Pb2S5Zn3 [R3m, No. 160], at 3 GPa
functional: DFT (LDA)
mh* (harmonic average over directions): 0.571 m_e

RuTi3 [Fm-3m, No. 225]
functional: DFT-PBEsol
total magnetic moment per atom: 0.41 μ_B/atom

Ag7Au3 [C2/m, No. 12]
functional: EAM (force field)
remark: without LO-TO splitting
highest phonon wavenumber at q = 0 (without LO–TO splitting): 170 1/cm

MgCd2Zn3S6 [P3m1], -1% biaxial strain in the (11-20) plane
functional: DFT-PBEsol
atomic volume: 21.3 Å³/atom

Ba2Cd2Cu2Te5 [P1, No. 1]
functional: HISS
calculated Eg: 1.61 eV

In3BAs4 [Cm]
functional: SCAN
calculated Eg: 0.00 eV

Br5ClCrCs2 [I4mm, No. 107], -2.4% biaxial strain in the (001) plane
functional: DFT-PBEsol
calculated Eg: 0.00 eV

NaO2Br [C2/c]
functional: MACE-MPA-0 (machine-learned potential)
polycrystalline shear modulus in the Voigt-Reuss-Hill approximation: 14.55 GPa
modulus of elasticity (Hill average): 36.67 GPa
Poisson's ratio from the Hill-averaged bulk and shear moduli: 0.260
longitudinal sound speed in the polycrystalline material: 3.670 km/s
transverse wave speed cT in a polycrystalline solid: 2.089 km/s
θD from the mean sound velocity: 269.9 K

F8TlV [Amm2, No. 38]
functional: PET-MAD-S 1.6 (machine-learned potential)
polycrystalline shear modulus in the Voigt-Reuss-Hill approximation: 20.02 GPa
modulus of elasticity (Hill average): 52.93 GPa
Poisson's ratio from the Hill-averaged bulk and shear moduli: 0.322
longitudinal sound speed in the polycrystalline material: 3.876 km/s
transverse wave speed cT in a polycrystalline solid: 1.988 km/s
θD from the mean sound velocity: 279.4 K

Co5Ni4 [I4/mmm, No. 139], +0.75% shear strain between [001] and [110]
functional: DFT-r2SCAN
average DOS within approximately ±0.2 eV of the Fermi level: 0.915 states/eV per atom
spin polarisation of the electronic states near the Fermi level: -70.78 %
maximum atom-resolved spin moment: 1.886 μ_B

N2WZr [P-6, No. 174], -3% biaxial strain in the (0001) plane
functional: DFT-r2SCAN
average DOS within approximately ±0.4 eV of the Fermi level: 0.158 states/eV per atom
direction-averaged in-plane stress σip (positive for tension): -19.59 GPa

Al3Hf3PdRh2 [P-62m, No. 189], -2% biaxial strain in the (0001) plane
functional: DFT-r2SCAN
strain component in the direction normal to (0001): 2.976 %

Fe3IrSi4 [R3]
functional: DFT-r2SCAN
average DOS within approximately ±0.2 eV of the Fermi level: 0.507 states/eV per atom
spin polarisation of the electronic states near the Fermi level: -79.38 %
maximum atom-resolved spin moment: 1.243 μ_B

Te4V5 [I4/m, No. 87], at 1.5 GPa
functional: DFT-r2SCAN
remark: doubtful
ΔV/V0: -2.812 %

AlAs4Ga4P [R3m, No. 160]
functional: PET-MAD-S 1.6 (machine-learned potential)
B0: 67 GPa

CTe2 [P42/mnm, No. 136]
functional: r2SCAN+D3(BJ)-ATM
atomic volume: 36.9 Å³/atom

Ag3Hf [P4/nmm, No. 129]
functional: OFR2
remark: doubtful: it includes the strain energy of another functional's geometry
E_f: -0.02 eV atom⁻¹

Hg2Mg3S4Se [R3m], +1.5% shear strain between [11-20] and [0001]
functional: PET-OMAD-S (machine-learned potential)
strain energy: 0.205 meV/atom
shearing stress: 0.188 GPa

Co8Hf [I4/mmm, No. 139]
functional: DFT-HSE06
average DOS within approximately ±0.2 eV of the Fermi level: 0.330 states/eV per atom
spin polarisation of the electronic states near the Fermi level: -19.86 %
maximum atom-resolved spin moment: 1.952 μ_B

Ge6Mo2Si2TiW [Imm2, No. 44]
functional: DFT (LDA)
remark: doubtful: it includes the strain energy of another functional's geometry
E_f: -0.29 eV atom⁻¹

PtCo4 [I4/m]
functional: DFT-r2SCAN
average DOS within approximately ±0.2 eV of the Fermi level: 0.943 states/eV per atom
spin polarisation of the electronic states near the Fermi level: -73.19 %
maximum atom-resolved spin moment: 1.928 μ_B

LaNbO4 [I41/amd, No. 141]
functional: DFT-r2SCAN
remark: doubtful
mh* (harmonic average over directions): 1.741 m_e

As2BiPd2Sb [P21, No. 4]
functional: DFT-PBEsol
calculated Eg: 0.00 eV

AgCu3Zn4 [P4/mmm], +0.75% uniaxial strain along [001]
functional: r2SCAN+D3(BJ)
atomic volume: 13.0 Å³/atom